DFT results

aqueous oxidation of the Si-As bond of Si(OH)3-AsH2 (a cluster model of arsenic-doped silicon) by HO2⁻, with 3 extra water molecules treated explicitly, 1 mol L⁻¹ etchant, oxidation via a multistep mechanism by ωB97M-V/C-PCM//B3LYP-D4 (remark: this method missed its lab check) => ΔG‡(25 °C, largest rise from reactants or any earlier minimum) 41.3 kJ mol⁻¹, log10 of the per-bond transition state theory rate in s⁻¹ at 25 °C in 1 M etchant 5.6
wet-etch step in which HF in water breaks the Si-H bond of Si(OH)2F-H, with 3 extra explicit water molecules and 1 M etchant, via an associative route other than the lowest route identified by LC-ωPBE-D3(BJ)/SMD//B3LYP-D4 (remark: this method missed its lab check) => ΔG‡(25 °C, largest rise from reactants or any earlier minimum) 76.2 kJ mol⁻¹
H3PO4 attack on a Si(OH)2F-OSi(OH)3 cluster representing SiO2 with Si–O bond rupture in aqueous medium, 1 M etchant, 3 more waters treated explicitly, associative channel by ωB97M-V/SMD//B3LYP-D4 (remark: this method missed its lab check) => ΔG‡(25 °C, largest rise from reactants or any earlier minimum) 51.5 kJ mol⁻¹, log10 of the per-bond transition state theory rate in s⁻¹ at 25 °C in 1 M etchant 3.8, Eyring log(k_2/M⁻¹ s⁻¹) per bond at 25 °C and infinite dilution 3.8
cleavage of the Si–N bond of the silicon nitride cluster model Si(NHSiH3)2(OH)-NHSiH3 by HF in aqueous solution, 1 M etchant, 3 more waters treated explicitly, associative channel by LC-ωPBE-D3(BJ)/SMD//B3LYP-D4 (remark: this method missed its lab check; ωB97M-V's Si-N barriers are far below those from measured etch rates) => ΔG‡(25 °C, largest rise from reactants or any earlier minimum) 49.1 kJ mol⁻¹, log10 of the per-bond transition state theory rate in s⁻¹ at 25 °C in 1 M etchant 4.2
aqueous oxidation of the Si-Si bond of Si(OSiH3)2(SiH3)-SiH3 (a cluster model of silicon under its native oxide) by H2O2, with 3 extra water molecules treated explicitly, 1 mol L⁻¹ etchant, oxidation via a multistep mechanism by r²SCAN-D4/SMD//B3LYP-D4 (remark: this method missed its lab check) => ΔG‡(25 °C, largest rise from reactants or any earlier minimum) 59.3 kJ mol⁻¹, log10 of the per-bond transition state theory rate in s⁻¹ at 25 °C in 1 M etchant 2.4
the aqueous cleavage of the Ge-Sn bond of GeH3-SnH3 (a cluster model of GeSn) by HF2⁻, 3 further explicit waters, etchant at 1 mol/L, direct path with no adduct by PBE0-D3(BJ)/SMD//B3LYP-D4 (remark: this method missed its lab check) => ΔG‡(25 °C, largest rise from reactants or any earlier minimum) 131.3 kJ mol⁻¹, log10 of the per-bond transition state theory rate in s⁻¹ at 25 °C in 1 M etchant -10.2
HF-assisted hydrolysis of the Si–O bond in the SiO2 cluster model Si(OSiH3)F2-OSiH3 in aqueous solution, explicit solvation by 3 further H2O, 1 mol/L etchant, second pathway other than the lowest identified, proceeding associatively by ωB97M-V/C-PCM//B3LYP-D4 (remark: this method missed its lab check) => ΔG‡(25 °C, largest rise from reactants or any earlier minimum) 76.0 kJ mol⁻¹
the aqueous cleavage of the Si-O bond of Si(OSiH3)(OH)2-OSiH3 (a cluster model of SiO2) by H3PO4, 3 further explicit waters, etchant at 1 mol/L, an alternative to the lowest path found, associative path by ωB97M-V/SMD//B3LYP-D4 (remark: this method missed its lab check) => ΔG‡(25 °C, largest rise from reactants or any earlier minimum) 84.4 kJ mol⁻¹
aqueous reaction in which the HO2⁻ anion oxidizes the germanium–silicon bond of the SiGe model cluster Ge(SiH3)(OH)2-SiH3, 3 extra explicit H2O, [etchant] = 1 M, multistep oxidation, not the lowest path found by ωB97M-V/SMD//B3LYP-D4 (remark: this method missed its lab check; ωB97M-V's barriers for Ge and SiGe are far above those from measured etch rates) => ΔG‡(25 °C, largest rise from reactants or any earlier minimum) 25.9 kJ mol⁻¹
cleavage of the Ge–O bond by HF in water for the Ge(OH)2F-OSiH3 cluster model of oxidized SiGe, 1 M etchant, 3 more waters treated explicitly, associative channel by PBE0-D3(BJ)/SMD//B3LYP-D4 (remark: this method missed its lab check) => ΔG‡(25 °C, largest rise from reactants or any earlier minimum) 38.5 kJ mol⁻¹, log10 of the per-bond transition state theory rate in s⁻¹ at 25 °C in 1 M etchant 6.0
F⁻ attack on SiH3-Br in water with cleavage of the Si–Br bond, 1 M etchant, 3 more waters treated explicitly, associative channel by ωB97M-V/C-PCM//B3LYP-D4 (remark: this method missed its lab check; rough, as its top isn't a saddle) => ΔG‡(25 °C, largest rise from reactants or any earlier minimum) 33.8 kJ mol⁻¹, log10 of the per-bond transition state theory rate in s⁻¹ at 25 °C in 1 M etchant 6.9
aqueous Si–O scission in a SiF3-OSiH3 cluster used to model SiO2 (H2O as the attacking species, F⁻ as the assisting anion), with 3 extra explicit water molecules and 1 M etchant, via an associative route other than the lowest route identified by ωB97M-V/C-PCM//B3LYP-D4 (remark: this method missed its lab check; rough, as a constrained structure stands in for a saddle) => ΔG‡(25 °C, largest rise from reactants or any earlier minimum) 73.3 kJ mol⁻¹